Simulation summary

According to RPBE on rescaled r2SCAN geometries, an extra O atom in amorphous Cu50Ta50 (mean over cells, without zero-point energy) (remark: not checked against measurements; the glass itself settled at a site, which makes this unsure; a most stable site has a host atom moved to another place, and a lower one may have been missed; for H in metallic glasses such barriers are mostly above the measured ones; a learned potential made the glass) has an activation energy for diffusion of 1.73 eV.
According to PBEsol on rescaled r2SCAN geometries, an extra H atom in amorphous TaC (in one cell, at the highest saddle of the easiest endless path, with nearby atoms C 1.44, Ta 1.86, Ta 1.88 Å away, without zero-point energy) (remark: not checked against measurements; the glass itself settled at a site, which makes this unsure; for H in metallic glasses such barriers are mostly above the measured ones; a learned potential made the glass) has an activation energy for diffusion of 1.64 eV.
According to r2SCAN meta-GGA, an added fluorine atom in amorphous W36Si14N50 (in one cell, at the highest saddle of the easiest endless path, with nearby atoms Si 1.76, W 2.05, N 2.25 Å away, without zero-point energy) (remark: not checked against measurements; the glass itself settled at a site, which makes this unsure; a most stable site has a host atom moved to another place, and a lower one may have been missed; for H in metallic glasses such barriers are mostly above the measured ones; a learned potential made the glass) has an activation energy for diffusion of 4.31 eV.
At the r2SCAN meta-GGA level, an added chlorine atom in amorphous Ru72B28 (single cell, bottleneck of the minimum-barrier percolating pathway, d(Ru) = 2.16, 2.16, 2.19, 2.67 Å, no zero-point correction) (remark: not checked against measurements; a most stable site has a host atom moved to another place, and a lower one may have been missed; one hop may have a higher saddle; for H in metallic glasses such barriers are mostly above the measured ones; a learned potential made the glass) shows an activation energy for diffusion of 2.86 eV.
According to PBEsol on rescaled r2SCAN geometries, an added fluorine atom in amorphous Ta50N32O18 (not ZPE-corrected, mean across cells) (remark: not checked against measurements; a site's energy may be too low, if the glass itself settled; a cell of the glass isn't fully settled; the settled glass's own saddles weren't calculated, which makes the barrier unsure; a most stable site has a host atom moved to another place, and a lower one may have been missed; for H in metallic glasses such barriers are mostly above the measured ones; a learned potential made the glass) has an activation energy for diffusion of 3.11 eV.
At the r2SCAN meta-GGA level, an added oxygen atom in amorphous Ti42C17N41 (single cell, highest saddle point on the lowest-barrier percolation path, Ti neighbors at 1.85, 2.02 and 2.12 Å, no ZPE correction) (remark: not checked against measurements; a most stable site has a host atom moved to another place, and a lower one may have been missed; an unconverged hop may be higher; for H in metallic glasses such barriers are mostly above the measured ones; a learned potential made the glass) shows an activation energy for diffusion of 3.85 eV.
At the r2SCAN meta-GGA level, an added oxygen atom in amorphous Hf41Si11N48 (not ZPE-corrected, mean across cells) (remark: not checked against measurements; an unconverged hop may be higher; the glass itself settled at a saddle, which makes this unsure; a most stable site has a host atom moved to another place, and a lower one may have been missed; for H in metallic glasses such barriers are mostly above the measured ones; a learned potential made the glass) shows an activation energy for diffusion of 2.87 eV.